{"formula": "added chlorine atom in amorphous Ru72B28", "case": "mean over cells, most stable site half filled in equilibrium with ideal Cl2 gas", "xc": "r2SCAN", "remark": "not checked against measurements; a most stable site has a host atom moved to another place, and a lower one may have been missed; a site's energy may be too low, if the glass itself settled; a cell of the glass isn't fully settled; a learned potential made the glass", "log₁₀ P (gas pressure P in bar) at 25 °C": 74.4, "log₁₀ P (gas pressure P in bar) at 100 °C": 61.4, "log₁₀ P (gas pressure P in bar) at 400 °C": 38.2}
{"formula": "added argon atom in amorphous WSi2", "case": "mean over cells, most stable site half filled in equilibrium with ideal Ar gas", "xc": "r2SCAN", "remark": "not checked against measurements; a site's energy may be too low, if the glass itself settled; a cell of the glass isn't fully settled; a most stable site has a host atom moved to another place, and a lower one may have been missed; a learned potential made the glass", "log₁₀ P (gas pressure P in bar) at 25 °C": 79.8, "log₁₀ P (gas pressure P in bar) at 100 °C": 65.1, "log₁₀ P (gas pressure P in bar) at 400 °C": 39.1}
{"formula": "an extra S atom in amorphous Ta4N5", "case": "mean over cells, most stable site half filled in equilibrium with ideal triplet S2 gas", "xc": "r2SCAN", "remark": "not checked against measurements; a most stable site has a host atom moved to another place, and a lower one may have been missed; a site's energy may be too low, if the glass itself settled; a learned potential made the glass", "log₁₀ P (gas pressure P in bar) at 25 °C": -55.3, "log₁₀ P (gas pressure P in bar) at 100 °C": -42.1, "log₁₀ P (gas pressure P in bar) at 400 °C": -19.0}
{"formula": "added fluorine atom in amorphous TiN", "case": "mean over cells, most stable site half filled in equilibrium with ideal F2 gas", "xc": "RPBE on rescaled r2SCAN geometries", "remark": "not checked against measurements; the glass itself settled at a site, which makes this unsure; a most stable site has a host atom moved to another place, and a lower one may have been missed; a cell of the glass isn't fully settled; a learned potential made the glass", "log₁₀ P (gas pressure P in bar) at 25 °C": -137.0, "log₁₀ P (gas pressure P in bar) at 100 °C": -107.8, "log₁₀ P (gas pressure P in bar) at 400 °C": -56.2}
{"formula": "added oxygen atom in amorphous Mo2C", "case": "mean over cells, most stable site half filled in equilibrium with ideal triplet O2 gas", "xc": "PBEsol on rescaled r2SCAN geometries", "remark": "not checked against measurements; a most stable site has a host atom moved to another place, and a lower one may have been missed; a learned potential made the glass", "log₁₀ P (gas pressure P in bar) at 25 °C": -78.7, "log₁₀ P (gas pressure P in bar) at 100 °C": -61.0}
{"formula": "added fluorine atom in amorphous Ru72B28", "case": "mean over cells, most stable site half filled in equilibrium with ideal F2 gas", "xc": "r2SCAN", "remark": "not checked against measurements; a most stable site has a host atom moved to another place, and a lower one may have been missed; a site's energy may be too low, if the glass itself settled; a learned potential made the glass", "log₁₀ P (gas pressure P in bar) at 25 °C": -19.2, "log₁₀ P (gas pressure P in bar) at 100 °C": -13.7, "log₁₀ P (gas pressure P in bar) at 400 °C": -4.1}